[r2SCAN+rVV10] (110) zincblende GeSn surface: surface formation energy = 0.98 J m-2